First-principles data

Task: estimate the r2SCAN result for a self-trapped hole in Sr2InTaO6 in P21/c.
Answer: polaron binding energy 0.59 eV, Et − Ev 1.72 eV and lattice distortion energy 1.13 eV

Q: What does r²SCAN with HSE06 band edges give for F on O's site in HgCdO2 in R-3m (remark: further charges may be stable)?
A: The (0/+1) CTL above the VBM is 1.63 eV and the (0/+1) CTL below the CBM is 0.29 eV.

Task: estimate the r2SCAN result for the (001) surface of VCoP in Pnma (ending in V over P).
Answer: μ_loc (topmost V atoms) 1.88 Bohr magnetons

Q: What does r2SCAN give for the (111) Y2(CO3)3 surface in I213, No. 199 (top layer 3 O, then 3 O and YC3O3, from the bulk band edges)?
A: The CBM depth below vacuum is 2.01 eV.

Q: What does DD-RSH-CAM give for Br vacancy in ZrNBr in R-3m?
A: The (0/+1) CTL above the VBM is 2.80 eV and the (0/+1) CTL below the CBM is 0.10 eV.

Q: What does r²SCAN+rVV10 with HSE06 band edges give for substitutional F on the Te site (FTe) in Ag2In2Te3S in C2, No. 5 (Wyckoff position 2a (0, 0.73, 0)) (remark: further charges may be stable)?
A: The (-1/+1) CTL above the VBM is 0.98 eV and the (-1/+1) CTL below the CBM is 0.08 eV.

Q: What does r2SCAN give for the (110) Ti3VN4 surface in Cmmm, No. 65 (top layer a half layer of TiV, then 2 N)?
A: The surface relaxation Δz of the outer Ti atoms (relative to the slab center, outward positive) is -0.25 angstrom and the surface relaxation Δz of the outer V atoms (relative to the slab center, outward positive) is -0.36 angstrom.

Q: What does r²SCAN+rVV10 give for the (010) Ba2YGaTe5 surface in Cmc21, No. 36 (top layer a half layer of Te, then Te)?
A: The surface relaxation Δz of the outer Te atoms (relative to the slab center, outward positive) is 0.00 angstrom.

Q: What does r²SCAN+rVV10 give for the (130) MnRhBi3 surface in Cmmm, No. 65 (top layer Bi, then Bi and Rh)?
A: The vacuum work function is 3.99 eV.

Q: What does r²SCAN+rVV10 with HSE06 band edges give for a N monovacancy (VN) in C18H18Br2N2 in P21/c, No. 14 (remark: Its formation energy is below zero at every Fermi level, so either the crystal takes up this defect in bulk, or a competing phase that would limit it isn't listed)?
A: The 0–0 transition energy for electron capture starting from charge state +1 is 3.14 eV, the reorganisation energy λ for electron capture by a centre of charge +1 is 0.39 eV, the mean energy of the phonons coupled to electron capture by a center of charge +1 is 51 meV, the classical ΔEb for nonradiative electron capture at charge +1 is 4.90 eV, the emission peak energy for radiative electron capture in charge state +1 is 2.76 eV and the spectral width of the emission at T = 300 K (e⁻ capture, initial q = +1) is 0.38 eV.

Q: What does DD-RSH-CAM give for Te on Se's site in In2Te2Se in Cc?
A: The (0/+1) CTL above the VBM is 0.20 eV and the (0/+1) CTL below the CBM is 1.74 eV.

Q: What does r²SCAN+rVV10 give for the (11-1) C17H9Cl2NO3Pb surface in P-1, No. 2 (top layer H (out of C2HCl), then C, 2 H, 2 C, 2 C, OH, C2Cl (out of C2HCl) and Cl)?
A: The surface energy γ is 0.16 J m-2.

Q: What does r²SCAN with HSE06 band edges give for substitutional Al on the Ge site (AlGe) in CdGeAsP in I212121, No. 24 (Δμ at the growth limit of lowest defect ΔHf)?
A: The formation energy in the +1 charge state with the Fermi level at the valence band maximum is 1.37 eV, the formation energy in the 0 charge state with the Fermi level at the valence band maximum is 0.84 eV and the formation energy in the -1 charge state with the Fermi level at the valence band maximum is 0.85 eV.

Task: estimate the r²SCAN with HSE06 band edges result for O vacancy in La2O2Te in I4/mmm (remark: further charges may be stable).
Answer: spectral width of the emission at T = 300 K (e⁻ capture, initial q = +2) 0.45 eV

Q: What does HSE06 give for the Si-Ca pair (SiZr–CaZr) in monoclinic ZrO2 in P21/c, No. 14 (remark: some electrons of Ca_Zr–Si_Zr(-3) may be the host's own)?
A: The pairing energy (Ca_Zr^-2 + Si_Zr^-1 → (Ca_Zr-Si_Zr)^-3, positive means attraction) is 0.18 eV.

Q: What does r²SCAN with HSE06 band edges give for an As monovacancy (VAs) in CdGaAsS in R3m, No. 160 (Δμ at the growth limit of lowest defect ΔHf) (remark: further charges may be stable)?
A: The formation energy in the +3 charge state with the Fermi level at the valence band maximum is 1.03 eV, the formation energy in the +2 charge state with the Fermi level at the valence band maximum is 1.75 eV, the formation energy in the +1 charge state with the Fermi level at the valence band maximum is 1.80 eV, the formation energy in the 0 charge state with the Fermi level at the valence band maximum is 2.71 eV, the formation energy in the -1 charge state with the Fermi level at the valence band maximum is 3.89 eV and the formation energy in the -2 charge state with the Fermi level at the valence band maximum is 5.47 eV.